Computed values

Crystal; Space group; Case; lab value; Method; Result
hexagonal calcium nickel carbide (Ca3NiC6); P6_3/m; -; -; r2SCAN meta-GGA; "crystallographic density D_x 2.46 g/cm3; energy relative to the most stable decomposition products 72 meV/atom; E_coh per atom 5.84 eV/atom"
orthorhombic TiGeTe4; Cmc2_1; -; -; r2SCAN+rVV10; mean atomic volume 28.3 Å³ per atom
tetragonal PbZr(AsO4)2; I-4; temperature: 300; -; Boltzmann equation in r2SCAN; r2SCAN direction-averaged lattice thermal conductivity κ_L at 300 K 2.23 W m⁻¹ K⁻¹
anglesite (lead sulfate); -; -; density 6.2 g/cm³ (298 K); HSE06 hybrid DFT; "calculated direct gap E_g^dir 5.86 eV; calculated band gap in the presence of spin-orbit coupling 5.08 eV; crystallographic density D_x 6.06 g/cm3; energy relative to the most stable decomposition products 7 meV/atom"
SrAl2As2; R-3m; -; -; r2SCAN meta-GGA; mean atomic volume 24.8 Å³ per atom
tetragonal Tl2LaICl4; P4/mmm; -; -; GGA-PBEsol; crystallographic density D_x 5.63 g/cm3
hexagonal hafnium tin phosphide (Hf2SnP); P6_3/mmc; -; -; r2SCAN meta-GGA; mean atomic volume 20.5 Å³ per atom
tetragonal niobium cobalt silicide (NbCo2Si2); I4/mmm; -; -; GGA-PBEsol; "ρ_ph(300 K) along the most conductive axis 8.14 μΩ cm; resistivity anisotropy ρ_max/ρ_min 2.50; resistivity of a square wire of width 8 nm at 300 K 15.7 μΩ cm"